DFT results

| formula | symmetry | case | experiment | functional | remark | result |
|---|---|---|---|---|---|---|
| Ti$_{2}$Sc$_{2}$O$_{7}$ | No. 12 | - | - | r2SCAN, harmonic | - | lowest Γ-point optical phonon frequency (r2SCAN, negative if imaginary) 103 cm⁻¹; frequency of the top phonon branch at Γ at the r2SCAN level, ignoring LO-TO splitting 886 cm⁻¹; r2SCAN minimum phonon frequency ω$_{min}$ over cell-doubling modes (< 0 if imaginary) 75 cm⁻¹; frequency of the leading phonon instability in r²SCAN (negative, 0 if no mode is unstable) 0 cm⁻¹; ω$_{max}$ (r2SCAN) 995 cm⁻¹; centre of gravity of the r²SCAN vibrational density of states 387 cm⁻¹ |
| Mo$_{2}$MgO$_{4}$ | No. 227 | (311) surface plane | - | r2SCAN+U | may be polar | surface energy per unit area 1.8 J m⁻² |
| Cu$_{3}$Tm$_{3}$Sb$_{4}$ | No. 220 | - | - | hybrid DFT (HSE06) | 4f levels left out | computed energy gap 0.7 eV |
| alpha-Mn$_{3}$O$_{4}$ | - | - | ordered moment = 3.05 μB (hausmannite, for Mn, 29 K, octahedral B site), saturation magnetisation = 0.274 T (body-centred tetragonal, 0 K) | hybrid DFT (HSE06) | - | max. atomic moment 4.05 μB; μ_0M_s 0.00 T; energy gain of the FM state over the most stable alternative spin configuration -63 meV per magnetic atom |
| AgHoBaTe$_{3}$ | No. 63 | (011) surface plane | - | DFT (r2SCAN) | - | surface energy per unit area 0.4 J m⁻² |
| V$_{3}$ZnO$_{7}$ | No. 62 | - | - | r2SCAN+U | - | compression modulus 81 GPa |
| scheelite-type VLuO$_{4}$ | No. 88 | - | - | DFT (r2SCAN) | - | r2SCAN electronic dielectric constant 4.84 |
| Ba2CoZr3F20 | P1 | - | - | DFT (r2SCAN) | - | E$_{f}$ -3.7 eV atom⁻¹ |
| Zr$_{2}$Th$_{2}$N$_{3}$ | No. 12 | - | - | DFT (r2SCAN) | - | computed energy gap 0.0 eV |
| AlTi$_{4}$Ge$_{7}$ | No. 119 | - | - | DFT (PBEsol) | - | volume per atom 16 Å³/atom |
| Al$_{2}$Ti$_{5}$C$_{3}$ MAX phase | - | Se in an interstitial position | - | DFT (r2SCAN) | with one Al atom pushed out of its site | relaxation volume Ω$_{rel}$ of an interstitial selenium atom 7.4 Å3 |
| NbFeSe$_{3}$ | No. 163 | - | - | r2SCAN+rVV10 | - | E$_{f}$ -0.7 eV atom⁻¹ |